- Fm-3m PbS(100) covered by F-43m CdSe(100), lattice match 2: r²SCAN+rVV10 with HSE06 band edges valence-band offset (CdSe minus PbS) -0.694 eV, conduction-band offset (CdSe minus PbS) 0.253 eV
- P-3m1 PtSe<sub>2</sub>(0001)/Fm-3m Li<sub>2</sub>Te(111): r²SCAN+rVV10 shortest film–substrate distance 2.67 Å, interface dipole 0.678 eV
- B1 Er2 Ir6 (space group Fm-3m, #225), (331)-oriented surface: PBEsol surface energy σ 2.77 J m⁻²
- Cu1 La1 O3 (space group R-3c, #167): r²SCAN+U calculated electronic band gap 0.69 eV
- amorphous HfO<sub>2</sub>–PtTi interface: r2SCAN (remark: a learned potential made the glass) work function of the metal surface exposed by separating the interface 3.56 eV, unrelaxed work of adhesion 3.46 J m⁻²
- P6<sub>3</sub>/mmc CuScO<sub>2</sub>(11-20) covered by Pnma CaTiO<sub>3</sub>(010): r²SCAN+rVV10 with HSE06 band edges valence-band offset (CaTiO<sub>3</sub> minus CuScO<sub>2</sub>) -1.57 eV, conduction-band offset (CaTiO<sub>3</sub> minus CuScO<sub>2</sub>) -1.30 eV
- Fm-3m Au(110) on Pm-3m CoGa(110): r²SCAN+rVV10 interface separation energy 2.88 J m⁻², shortest film–substrate distance 2.64 Å, work function difference (Au minus CoGa) 0.0489 eV
- Im-3m W(111)/Fm-3m BaF<sub>2</sub>(111): r²SCAN+rVV10 (remark: this method failed a lab check: work of separation) interface separation energy 1.47 J m⁻²
- Fm-3m ZrC(100)/P6<sub>3</sub>/mmc La(0001): r²SCAN+rVV10 interface separation energy 2.11 J m⁻², shortest film–substrate distance 2.60 Å, work function difference (ZrC minus La) 0.720 eV
- amorphous Ba<sub>2</sub>La<sub>2</sub>O<sub>5</sub>/4H-SiC: r2SCAN (remark: a learned potential made the glass) insulator density 5.27 g/cm^3, relative permittivity of the insulating film at optical frequencies 3.67
- Im-3m Fe(110)/Pnma P<sub>2</sub>O<sub>5</sub>(100): r²SCAN+rVV10 shortest film–substrate distance 2.27 Å, interface dipole 0.883 eV
- Fm-3m KCl(100) on R-3m RbLaO2(0001): r²SCAN+rVV10 with HSE06 band edges valence-band offset (KCl minus RbLaO<sub>2</sub>) -4.68 eV, conduction-band offset (KCl minus RbLaO<sub>2</sub>) -2.83 eV